Simulation summary

HSE06 run on TaAsTe (100) surface in Immm, 5.4 Å slab finished: work function φ = 4.57 eV
MGGAC run on ScPtSn (10-10) surface in P63mc, 7.8 Å slab finished: work function φ = 4.84 eV
vdW-DF-C09 run on Sc4CNO2 in I4/mmm, (100) surface, 11.2 Å film (remark: doubtful) finished: work function φ = 2.31 eV
mBEEF run on ruthenium triiodide (RuI3), Pt-on-Ru substitution (Pt_Ru) in a sheet, 1 out of 8 finished: work function φ = 5.65 eV
vdW-DF-C09 run on Y2PtTe, (11-20) film, about 12 Å thick (on the ordered crystal's own axes), with Ir for the outermost Pt finished: work function φ = 3.28 eV
HSE12s run on Hf2Ni3CuAl2 (11-20) surface in P3m1, 4.1 Å slab finished: work function φ = 4.30 eV
r2SCAN run on AuCoS2 (010) surface in P2/c, 6.6 Å slab finished: work function φ = 4.97 eV
LDA run on Ni2ZrGe2 (100) surface in P4/nmm, 7.6 Å slab finished: work function φ = 4.39 eV
r2SCAN run on VAu8 (110) surface in I4/mmm, 6.2 Å slab (remark: not the ground state) finished: work function φ = 4.97 eV
HSE06 run on Ti2NAs (11-20) surface in R3m, 9.4 Å slab finished: work function φ = 4.23 eV
r2SCAN+SOC run on LaYBi in I4/mmm, (100) surface, 8.9 Å film finished: work function φ = 3.07 eV
PBEsol run on Mg3Ru in I4/mmm, (100) surface, 10.2 Å film (remark: doubtful: the cell's symmetry or starting geometry may have kept it from a lower structure) finished: work function φ = 3.79 eV
r2SCAN+rVV10 run on NiPtO3 in R-3, (11-20) surface, 5.1 Å film (remark: not the ground state) finished: work function φ = 6.79 eV
PBEsol run on Co2Ge3 (010) surface in C2/c, 4.9 Å slab finished: work function φ = 4.72 eV
HISS run on YScAg4 (100) surface in Cmmm, 10.2 Å slab finished: work function φ = 3.81 eV
HSE06 run on MgNbRuAl (110) surface in F-43m, 13.3 Å slab (remark: doubtful) finished: work function φ = 4.27 eV